First-principles data

With HSE, we obtain for substitutional gallium on the cadmium site ($\mathrm{Ga_{Cd}}$) in ordered CdSn$_{0.5}$Si$_{0.5}$As$_{2}$ (I$\bar{4}$2m) (1 in 8) a density of states within about 0.4 eV of the Fermi level of 0.123 states/eV per atom.

Calculations on substitutional copper on the ruthenium site ($\mathrm{Cu_{Ru}}$) in YRu$_{2}$GeP (I4mm) (1 in 10) with SG4 yield a density of states within about 0.4 eV of the Fermi level of 0.445 states/eV per atom.

With GGA-PBEsol, we obtain for substitutional cobalt on the platinum site ($\mathrm{Co_{Pt}}$) in intermetallic CePt$_{2}$ (Fd$\bar{3}$m) (1 in 16) a density of states within about 0.4 eV of the Fermi level of 2.713 states/eV per atom, a spin polarisation near the Fermi level of 34.40 %, a net spin moment of the cell of 3.398 μB and a largest spin moment on one atom of 0.481 μB.

Calculations on a neutral nickel-on-platinum antisite defect ($\mathrm{Ni_{Pt}}$) (site 2 of 2) in intermetallic MnFePt$_{2}$Ni$_{12}$ (P4/mmm) (32-atom cell) with SOGGA11 yield a density of states within about 0.4 eV of the Fermi level of 1.449 states/eV per atom, a net spin moment of the cell of 27.03 μB and a largest spin moment on one atom of 3.115 μB.

Calculations on Se substituting for As (site 3 of 3) in Al5BN3As3 (P3m1) (1 in 12) with HSE yield a density of states within about 0.4 eV of the Fermi level of 0.080 states/eV per atom.

With HSE, we obtain for Hg4Sn2SiGeAs8 (Amm2) a density of states within about 0.4 eV of the Fermi level of 0.075 states/eV per atom.

With N12, we obtain for neutral interstitial nitrogen ($\mathrm{N_{i}}$) in lanthanum antimonide (La$_{3}$Sb) (Pm$\bar{3}$m) (32-atom cell) a density of states within about 0.4 eV of the Fermi level of 1.448 states/eV per atom.

Calculations on a neutral silicon-on-germanium antisite defect ($\mathrm{Si_{Ge}}$) (next to 7 Ge, 2 Si, 2 Ti and 3 W) in WTiSiGe$_{3}$ (C2) (36-atom cell) with GGA-PBEsol yield a density of states within about 0.4 eV of the Fermi level of 0.424 states/eV per atom.

Calculations on substitutional silver on the copper site ($\mathrm{Ag_{Cu}}$) (next to 3 Co and 9 Cu) in intermetallic CoNi$_{4}$Cu$_{3}$ (P3m1) (16.7% Ag) with AM05 yield a density of states within about 0.4 eV of the Fermi level of 1.150 states/eV per atom, a spin polarisation near the Fermi level of -57.52 %, a net spin moment of the cell of 7.546 μB and a largest spin moment on one atom of 1.696 μB.

With HSE, we obtain for indium bismuth sulfide (In$_{2}$BiS) (Fddd) a density of states within about 0.4 eV of the Fermi level of 0.264 states/eV per atom.

Calculations on intermetallic Y$_{4}$Pd$_{3}$Cu (Pmm2) with LDA yield a density of states within about 0.4 eV of the Fermi level of 0.686 states/eV per atom.

Calculations on substitutional zirconium on the niobium site ($\mathrm{Zr_{Nb}}$) (7-fold site) in niobium boride (Nb$_{2}$B$_{3}$) (Cmcm) (12.5% Zr) with rMS-RPBEl yield a density of states within about 0.4 eV of the Fermi level of 0.279 states/eV per atom.

With r²SCAN, we obtain for substitutional chromium on the silicon site ($\mathrm{Cr_{Si}}$) in D03 trimanganese silicide (1 in 8) (remark: doubtful) a density of states within about 0.4 eV of the Fermi level of 0.837 states/eV per atom.

With r²SCAN+SOC, we obtain for substitutional zirconium on the tantalum site ($\mathrm{Zr_{Ta}}$) in intermetallic Ta$_{3}$Cu (Pm$\bar{3}$n) (1 in 24) a density of states within about 0.4 eV of the Fermi level of 1.063 states/eV per atom.

Calculations on a neutral nitrogen vacancy defect ($\mathrm{Vac_{N}}$) (site 4 of 5) in Hf$_{2}$Nb$_{4}$CN$_{5}$ (P3m1) (48-atom cell) with r²SCAN yield a density of states within about 0.4 eV of the Fermi level of 0.360 states/eV per atom.

With mBEEF, we obtain for barium ytterbium rhenium oxide (Ba$_{2}$YbReO$_{6}$) (Fm$\bar{3}$m) a density of states within about 0.4 eV of the Fermi level of 0.541 states/eV per atom.